DFT results

hybrid DFT (HSE06) gives ordered W0.5Mo0.5Te2 in Pnma, orthorhombic a computed least direct gap of 1.15 eV and a computed band gap with spin-orbit coupling of 0.96 eV. r2SCAN+U gives Ba15PbCu8W8O48 in Pm a volume of 13.5 Å³ per atom. HSEsol predicts that Al15BiSb8As8 in C2, monoclinic has a computed band gap with spin-orbit coupling of 0.40 eV, a density of 4.37 g/cm³ and an energy above competing phases of 67 meV/atom. DFT (r2SCAN) predicts that Sr2ZnGe2O7 in P-421m, tetragonal has an energy of formation of -2.39 eV per atom. DFT (r2SCAN) predicts that LiSbS2 in Pnma, orthorhombic has a net moment of 0.00 μB per atom. r2SCAN+rVV10 predicts that Pt3Rh4Se11S2 in P3, trigonal (remark: the magnetic order is undecided) has a net moment of 0.00 μB per atom. DFT (r2SCAN) gives hexagonal tricobalt nitride a shear modulus of 96 GPa and a Young's modulus of 248 GPa. DFT (r2SCAN) predicts that IrPt3Si2 (112) in I-42d, tetragonal has a surface energy of 1.88 J/m². r2SCAN+rVV10 predicts that BaMgTe2 in Pnma, orthorhombic has an energy of formation of -1.55 eV per atom. r2SCAN+rVV10 predicts that MgGe3Se6 in R3, rhombohedral has an energy of formation of -0.48 eV per atom. DFT (PBEsol) predicts that Nb6AlBi in P4/mmm, tetragonal has an energy of formation of -0.07 eV per atom. r2SCAN+U predicts that Ba15BiCu8W8O48 in Pm, monoclinic (remark: the magnetic order is undecided) has a largest atomic moment of 0.67 μB, a magnetisation of 0.08 T, a size of the spin polarisation at Fermi level of 100 % and a lead of parallel spins over the best other order of 0.0 meV per magnetic atom.